First-principles data

With PBE0@PBE, we obtain for alpha-LiAlO2 in R-3m a calculated smallest direct gap of 9.113 eV.
With r²SCAN, we obtain for the (010) surface of HfZrO4 in Pc (5.0 Å film) an ionization energy of 7.51 eV.
Calculations on ordered Ga0.4Al0.6As in Cm with PBEsol (remark: doubtful: it relaxed to a cell whose proportions differ from the given one's by over 8%) yield a calculated band gap of 0.94 eV.
Calculations on RbAuI2Br in P-1 with PBEsol yield a density of 5.535 g/cm³, a mean distance to the nearest neighbour of 2.770 Å and a lattice constant b of 7.613 Å.